Computed values

HSE06 on r²SCAN geometries predicts that an O atom (neighbours In at 2.14 Å (which has 5 O), In at 2.16 Å (5 O), In at 2.21 Å (5 O), In at 2.23 Å (6 O); 2.68 Å from the defect) at an O vacancy holding one H (charge +1; as H on metal; the missing O was bonded to 4 In; nearest metals In at 2.1 Å, In at 2.2 Å, In at 2.3 Å, In at 2.8 Å and In at 3.8 Å) in amorphous 4:1:1 indium-gallium-zinc oxide (remark: such values missed their lab check; a learned potential made the glass) has a ¹⁷O QCC (C_Q) of -2.58 MHz and an electric-field-gradient (EFG) asymmetry η of 0.53.
LAK on r²SCAN geometries predicts that an O atom (bonded to 3 In; 3.69 Å from the defect) at an O vacancy with one H 2.1 Å away (charge -1; as H on metal; the missing O was bonded to 3 In; the metals nearest to the vacant site are In at 1.7 Å, In at 1.8 Å, In at 2.2 Å, In at 3.6 Å and In at 3.9 Å) in amorphous In-Zn oxide (In:Zn = 5:1) (remark: such values missed their lab check; a learned potential made the glass; the structure isn't a minimum in HSE06; metals trap two of the electrons, and in HSE06 such forms are almost never as stable as charge +1) has a ¹⁷O QCC (C_Q) of 5.32 MHz.
LAK on r²SCAN geometries predicts that an O atom (bonded to 2 In and 1 Zn; to 2 In and 2 Zn without the defect; 1.78 Å from the defect) at an O vacancy (charge +2; the missing O was bonded to 1 In and 2 Zn; nearest metals Zn at 2.0 Å, In at 2.1 Å, Zn at 2.4 Å, Zn at 3.4 Å and Zn at 3.4 Å) in a-InZnO (In:Zn = 1:1) (remark: such values missed their lab check; a learned potential made the glass; includes a lasting rearrangement of the glass) has a ¹⁷O QCC (C_Q) of 3.85 MHz.
r2SCAN meta-GGA predicts that an O atom (bonded to 3 In and 1 Zn; 3.81 Å from the defect) at an O vacancy holding two H (charge 0; as two H on metals; the missing O was bonded to 4 In; nearest metals In at 2.1 Å, In at 2.3 Å, In at 2.4 Å, In at 2.8 Å and Zn at 3.7 Å) in a-InZnO (In:Zn = 2:1) (remark: such values missed their lab check; a learned potential made the glass) has a ¹⁷O QCC (C_Q) of 1.87 MHz and an electric-field-gradient (EFG) asymmetry η of 0.45.